Q: What does transition-state theory on rev-vdW-DF2//r2SCAN+rVV10 give for the reaction OH* + OctSH → C8H17S* + H2O (OctSH = 1-octanethiol) on a-SiO2 with a surface OH coverage of 4.1 per nm² (2.90 nm² cell, gas at 10 Pa) (remark: this method missed its lab check on sticking probabilities; one patch of a glass that a learned potential made; the slab has a lower form)?
A: The activation energy for reaction out of the adsorbed state from the Arrhenius equation at 250 °C is 1.59 eV, the log10 of the surface reaction rate constant relative to the adsorbed state, k in s⁻¹, T = 250 °C is -4.2, the lg(k_rev/s⁻¹), T = 250 °C is 0.1 and the log10 of the probability of reaction per gas-surface collision at 250 °C is -14.1.

Q: What does transition-state theory on r2SCAN+rVV10 give for the reaction HfCp(NMe2)3 → C11H22HfN3* + H* (by C-H scission; HfCp(NMe2)3 = (cyclopentadienyl)tris(dimethylamido)hafnium) at a full inhibitor layer of 1,2,4-triazole (bound by triazole → C2H2N3* + ½ H2; 5.4 per nm²) on bare copper(111) (1.48 nm² cell, gas at 10 Pa) (remark: not checked against measurements; an unconfirmed saddle; the inhibitors move aside, over an unknown barrier; with estimated vibrations)?
A: The activation energy for reaction out of the adsorbed state from the Arrhenius equation at 250 °C is 1.30 eV, the log10 of the prefactor of the reaction from the adsorbed state in s⁻¹ at 250 °C is 13.1, the log10 of the surface reaction rate constant relative to the adsorbed state, k in s⁻¹, T = 250 °C is 0.6, the lg(k_rev/s⁻¹), T = 250 °C is -1.6 and the log10 of the probability of reaction per gas-surface collision at 250 °C is -5.7.

Task: estimate the transition-state theory on r2SCAN+rVV10 result for the reaction O-H* + Ru(tmm)(CO)3 → O-Ru(CO)3(tmm·H)* (Ru(tmm)(CO)3 = tricarbonyl(trimethylenemethane)ruthenium) at a full inhibitor layer of (dimethylamino)trimethylsilane (bound by SiMe3(NMe2) + H* → SiC3H9* + C2H7N; 2.5 per nm²) on a-HfO2 with a surface OH coverage of 6.7 per nm² (1.19 nm² cell, gas at 10 Pa) (remark: not checked against measurements; from a constrained structure, not a true saddle; one patch of a glass that a learned potential made; with estimated vibrations).
Answer: activation energy for reaction out of the adsorbed state from the Arrhenius equation at 250 °C 2.17 eV, log10 of the prefactor of the reaction from the adsorbed state in s⁻¹ at 250 °C 11.9, log10 of the surface reaction rate constant relative to the adsorbed state, k in s⁻¹, T = 250 °C -9.0, lg(k_rev/s⁻¹), T = 250 °C 3.4 and log10 of the site-normalised forward rate (s⁻¹) at 250 °C, reverse step neglected -16.5

Task: estimate the transition-state theory on optB88-vdW//r2SCAN+rVV10 result for the reaction C3H9OSi* + H2 → C3H10OSi + H* at a full inhibitor layer of (dimethylamino)trimethylsilane (bound by SiMe3(NMe2) + H* → SiC3H9* + C2H7N; 3.9 per nm²) on a-Ta2O5 with a surface OH coverage of 4.7 per nm² (1.27 nm² cell, gas at 10 Pa) (remark: r2SCAN+rVV10 missed its lab check on layers' densities and losses; one patch of a glass that a learned potential made; the slab has a lower form).
Answer: activation energy for reaction out of the adsorbed state from the Arrhenius equation at 250 °C 1.71 eV, log10 of the surface reaction rate constant relative to the adsorbed state, k in s⁻¹, T = 250 °C -6.9 and log10 of the probability of reaction per gas-surface collision at 250 °C -19.3

Q: What does transition-state theory on r2SCAN+rVV10 give for the reaction [C2H3O2]* + AlMe3 → Me* + [C2H3O2]AlMe2* (AlMe3 = trimethylaluminium) at a full inhibitor layer of acetic acid (bound by AcOH → C2H3O2* + ½ H2; 7.6 per nm²) on bare ruthenium(0001) (1.57 nm² cell, gas at 10 Pa) (remark: not checked against measurements; with estimated vibrations)?
A: The activation energy for reaction out of the adsorbed state from the Arrhenius equation at 250 °C is 1.59 eV, the log10 of the prefactor of the reaction from the adsorbed state in s⁻¹ at 250 °C is 13.1, the log10 of the surface reaction rate constant relative to the adsorbed state, k in s⁻¹, T = 250 °C is -2.2 and the log10 of the site-normalised forward rate (s⁻¹) at 250 °C, reverse step neglected is -8.1.

Q: What does transition-state theory on r2SCAN+rVV10 give for the reaction Si-H* + SiHCl3 → Si-Cl* + SiH2Cl2 on H-terminated Si(100)-(2×1), one H per surface dimer atom (1.18 nm² cell, gas at 10 Pa) (remark: this method missed its lab check on sticking probabilities)?
A: The activation energy for reaction out of the adsorbed state from the Arrhenius equation at 250 °C is 1.56 eV, the log10 of the prefactor of the reaction from the adsorbed state in s⁻¹ at 250 °C is 12.4, the log10 of the surface reaction rate constant relative to the adsorbed state, k in s⁻¹, T = 250 °C is -2.7, the lg(k_rev/s⁻¹), T = 250 °C is -2.1 and the log10 of the probability of reaction per gas-surface collision at 250 °C is -16.8.

Q: What does transition-state theory on HSE06-D3(BJ)//r2SCAN+rVV10 give for the reaction O-H* + WCl5 → O-WCl4* + HCl on a-Al2O3 with a surface OH coverage of 7.2 per nm² (1.11 nm² cell, gas at 10 Pa) (remark: r2SCAN+rVV10 missed its lab check on sticking probabilities; a lower path may exist; includes a surface proton's move; one patch of a glass that a learned potential made; the adsorbed molecule has a nearly broken bond; the slab has a lower form; with estimated vibrations)?
A: The activation energy for reaction out of the adsorbed state from the Arrhenius equation at 250 °C is 0.90 eV and the log10 of the surface reaction rate constant relative to the adsorbed state, k in s⁻¹, T = 250 °C is 5.0.

Task: estimate the transition-state theory on rev-vdW-DF2//r2SCAN+rVV10 result for the reaction [C4H10N]* + MoO2Cl2 → Cl* + [C4H10N]MoO2Cl* at a full inhibitor layer of butylamine (bound by BuNH2 → C4H10N* + ½ H2; 5.6 per nm²) on bare TiN(100) (1.78 nm² cell, gas at 10 Pa) (remark: not checked against measurements; from a constrained structure, not a true saddle; the top may be a constrained point on the way into the layer; with estimated vibrations).
Answer: activation energy for reaction out of the adsorbed state from the Arrhenius equation at 400 °C 0.65 eV, log10 of the surface reaction rate constant relative to the adsorbed state, k in s⁻¹, T = 400 °C 7.3, lg(k_rev/s⁻¹), T = 400 °C -10.4 and log10 of the probability of reaction per gas-surface collision at 400 °C -6.1